First-principles data

When HfZrTi2Si4 in Pmm2 is calculated with DFT-PBEsol, the density of states within about 0.2 eV of the Fermi energy is 0.437 states/eV per atom.